Simulation summary

We ran r2SCAN+rVV10 on Tl6SeI4 in P4/mnc and found that its centre of gravity of the occupied I 5p states with respect to the top of the valence band is -2.03 eV.